compound; case; functional; remark; heaped or upright form energy, taken relative to the flat-lying form [eV]
supported cluster of 3 iron atoms on bare β-Si3N4(0001); prior to any reaction with the substrate; rev-vdW-DF2; "the same calculation in r2SCAN+rVV10 missed its lab check; an atom lies within the surface; the surface is metastable, as it has a lower form"; 1.35